AuCu3-type YPd3 by PET-OMat-S (machine-learned potential) → K_0 120 GPa
Fe2CoNi (P2/m, monoclinic) by PBEsol (remark: doubtful: it includes the strain energy of another functional's geometry) → formation energy per atom 0.04 eV per atom